Calculated properties

[rSCAN] Ti2CN (Pmm2): calculated band gap = 0.00 eV
[HSE06@PBE] cubic CdF2, at 4.5 GPa: calculated band gap = 5.22 eV [lab value: CdF2 (cubic fluorite, Fm-3m) at ambient pressure: band gap 8.0 eV]